Calculated properties

* gas-phase dissociative ionization e⁻ + Mo(NtBu)F → Mo(NtBu) + F⁺ + 2 e⁻: CCSD(T)//ωB97X-D3(BJ) (remark: not checked against measurements; some of this molecule's thresholds have a large triples correction; a ground state's spin is unsure; spin-contaminated) thermodynamic threshold energy at 0 K 23.49 eV
* the gas-phase ion-pair formation e⁻ + RhCp(vtms)(CO) → RhCp(vtms)⁻ (rearranged) + CO⁺ + e⁻, vtms: vinyltrimethylsilane: PBE0-D3(BJ)//ωB97X-D3(BJ) (remark: not checked against measurements) thermodynamic threshold energy at 0 K 14.84 eV
* gas-phase dissociative electron attachment e⁻ + WCl4(OiPr)2 → WCl3(OiPr)2 + Cl⁻: B2GP-PLYP-D3(BJ)//ωB97X-D3(BJ) (remark: not checked against measurements) thermodynamic threshold energy at 0 K -0.68 eV
* e + ScCl₂(NiPr₂) → ScCl(NiPr₂)⁻ + Cl (gas-phase dissociative attachment, rearranged anion): r2SCAN-D4//ωB97X-D3(BJ) (remark: not checked against measurements) thermodynamic threshold energy at 0 K 4.63 eV